Calculated properties

HSE06-D3//r2SCAN+rVV10 gives InCl3 adsorbed on the hydrogen-terminated Si0.5Ge0.5(100) surface with a (2×1) dimer reconstruction and a single H on each dimer atom (coverage 0.82 per nm², reacted: its In on 1 Ge, 1 of its Cl on 1 Si, inserted into a surface bond, and in the surface 1 Ge-Si bond opened) (remark: not checked against measurements; one random arrangement of the alloy; counts from the monomer, though the vapour can be largely dimers; other products may be lower) a reactive adsorption energy from the gas (negative if exothermic) of -1.31 eV.
HSE gives hexagonal wurtzite Zn0.67Mg0.33O with 2.08% anion-site S doping (zero stress, one Zn32Mg16O47S special quasirandom structure (SQS), single-domain) (remark: not checked against measurements) a stiffness coefficient C11 of 206 GPa, a stiffness coefficient C12 of 112 GPa, a stiffness coefficient C13 of 98 GPa, a stiffness coefficient C33 of 194 GPa and a stiffness coefficient C44 of 47 GPa.
RPBE//r2SCAN+rVV10 gives the reaction Mn* + 2 Cl* + 2 NH3(g) → Mn vacancy + MnCl2(NH3)2(g) at a top Mn atom (originally bonded to 5 Cl) on MnCl2(10-14) (simulation cell with a 1.58 nm² cross-section parallel to the surface) (remark: not checked against measurements) a ΔE_overall per atom removed of -0.34 eV.
r2SCAN+rVV10 gives Ba-substituted perovskite SrTiO3 (3 Ba on Sr sites per 4 formula units) (lowest arrangement found, (001) film clamped to the lattice of SrVO3, space group P4mm) (remark: not checked against measurements; functionals give different forms of the perovskite cell; for one orientation of the dopants) a total-energy difference (strained minus stress-free cell) of 150.0 meV per formula unit, an average in-plane normal stress (positive in tension) of -10.3 GPa and an epitaxial strain (biaxial, positive if tensile) of -4.02 %.
ωB97M-V//ωB97X-D3(BJ) predicts that gas-phase dissociative attachment (e + C5F10O → CF3⁻ + (CF3)2CFCO) (parent molecule: perfluoro(3-methyl-2-butanone)) (remark: not checked against measurements) has an Eth (thermochemical, 0 K) of 1.68 eV.
r2SCAN-D4//PBE0-D3(BJ) gives the gas-phase reaction Y(OMe)3 → YH(OMe)2 + HCHO (remark: not checked against measurements) a reaction enthalpy ΔHr at T = 298 K of 274.6 kJ/mol.
HSE06 on r2SCAN geometries predicts that an In atom (bonded to 5 O at 2.08 to 2.17 Å) in amorphous 2:1:1 indium-gallium-zinc oxide (defect-free quenched configuration #1) (remark: such values missed their lab check, which had only other elements; a learned potential made the glass) has a quadrupole coupling constant C_Q of ¹¹⁵In of 131 MHz.
rev-vdW-DF2 predicts that pseudomorphic Fe/Cu(111) (remark: the same calculation in r2SCAN+rVV10 missed its lab check on wetting) has a formation energy per atom of monolayer 1 relative to the unstrained bulk metal (negative = wetting) of 0.61 eV, a differential formation energy per atom of monolayer 2 (reference: unstrained bulk metal) of 0.06 eV, a differential formation energy per atom of monolayer 3 (reference: unstrained bulk metal) of 0.12 eV, a γ(1 ML/substrate) − γ(bare substrate), with μ_metal = E_bulk of 1.73 J/m2, an Eb per atom at 1 ML vs. free atoms (positive = bound) of 4.42 eV and a subsurface burial energy of the first monolayer, per atom (negative if burial is favored) of -0.25 eV.